Relaxed structures from a DFT study of the reaction SiH3CH3* → SiH2CH3* + H* on Si-terminated PtSi(011) (axes b < a < c) precovered with 4.4 PF3 per nm²

They can include metastable forms and reference structures, such as a clean host or a free molecule. Learned potentials proposed many of the starting structures, and made any amorphous part.

A slab (F21P7Pt48Si48), relaxed in rev-vdW-DF2 with the first 48 atoms held:
124
Lattice="13.2958 0 0 -5.9615 11.8844 0 0 0 27.5" pbc="T T F"
Si 6.135 1.099 6
Si 12.101 1.52 6
Si 1.321 4.07 6
Si 7.286 4.491 6
Si -3.494 7.041 6
Si 2.472 7.462 6
Si 4.988 10.012 6
Si -2.342 10.433 6
Pt 3.877 0.831 6.859
Pt 8.06 2.352 6.859
Pt -0.938 3.802 6.859
Pt 3.245 5.323 6.859
Pt 7.544 6.773 6.859
Pt -1.569 8.294 6.859
Pt 2.729 9.744 6.859
Pt 6.912 11.265 6.859
Pt 10.164 0.376 7.21
Pt 1.167 1.826 7.21
Pt 5.35 3.347 7.21
Pt 9.648 4.797 7.21
Pt 0.535 6.318 7.21
Pt 4.834 7.768 7.21
Pt -4.279 9.289 7.21
Pt 0.019 10.739 7.21
Si 7.906 0.108 8.069
Si 10.422 2.658 8.069
Si 3.091 3.079 8.069
Si 5.607 5.629 8.069
Si -1.723 6.051 8.069
Si 0.793 8.601 8.069
Si 6.758 9.022 8.069
Si -4.021 11.572 8.069
Si 4.608 0.151 9.099
Si 7.124 2.701 9.099
Si -0.206 3.122 9.099
Si 2.31 5.672 9.099
Si 8.275 6.093 9.099
Si -2.505 8.643 9.099
Si 3.461 9.065 9.099
Si 5.977 11.615 9.099
Pt 0.567 0.984 9.958
Pt 4.866 2.433 9.958
Pt 9.049 3.955 9.958
Pt 0.051 5.405 9.958
Pt 4.234 6.926 9.958
Pt 8.533 8.376 9.958
Pt -0.58 9.897 9.958
Pt 3.719 11.347 9.958
Pt 6.349 4.93 10.243
Pt 6.97 0.518 10.286
Pt 11.153 1.956 10.275
Pt 2.163 3.461 10.289
Pt -2.659 6.457 10.277
Pt 1.52 7.892 10.275
Pt 5.819 9.417 10.27
Pt -3.288 10.864 10.254
Si -1.915 4.271 11.016
Si 6.567 7.234 11.009
Si 1.736 10.214 11.009
Si 2.882 1.284 11.073
Si 8.931 1.647 11.291
Si 4.12 4.61 11.251
Si -0.701 7.587 11.293
Si 7.783 10.553 11.259
Si 5.635 1.598 12.225
Si 9.299 7.54 12.247
Si 4.456 10.495 12.221
Si -0.356 1.103 12.292
Si 8.145 4.064 12.307
Si 0.825 4.546 12.261
Si 3.271 7.024 12.306
Si -1.53 10.044 12.315
Pt 10.143 5.373 12.908
Pt 5.284 8.308 12.874
Pt 0.49 11.317 12.917
Pt 10.545 0.85 13.025
Pt 1.675 2.385 12.988
Pt -1.131 3.262 13.014
Pt 5.774 3.862 12.973
Pt 7.357 6.241 13.003
Pt 2.508 9.207 12.997
Pt -3.889 9.799 13.021
Pt 3.672 0.327 13.107
Pt 0.915 6.796 13.061
Pt 3.172 4.887 13.618
Pt 6.772 10.814 13.586
Pt 7.998 1.967 13.698
Pt -1.643 7.918 13.668
Si -1.02 5.475 14.146
Si 7.432 8.424 14.143
Si 2.644 11.411 14.129
Si 1.521 0.235 14.217
Si 4.006 2.53 14.171
Si 5.273 6.214 14.217
Si 10.108 3.269 14.263
Si 0.471 9.211 14.263
P 6.083 11.139 15.738
P 7.291 2.236 15.83
P 2.502 4.956 15.785
P -2.298 8.336 15.796
F 11.369 0.596 16.18
F 1.331 4.009 16.221
P -2.09 4.426 16.188
P 6.371 7.307 16.186
F -2.728 9.789 16.201
P 1.643 10.294 16.2
F 6.607 3.567 16.283
F 5.02 10.141 16.321
F 6.234 1.222 16.398
F 1.993 6.292 16.415
F -3.513 7.538 16.384
F 7.287 6.101 16.647
F 2.394 8.989 16.697
F -1.414 3.133 16.813
F 3.555 4.555 16.875
F -1.257 8.09 16.936
F 7.169 11.066 16.863
F 8.371 2.137 16.956
F 9.874 4.584 17.062
F -1.284 5.435 17.171
F 5.104 7.106 17.156
F 7.023 8.377 17.207
F 0.372 10.334 17.174
F 2.468 11.287 17.179
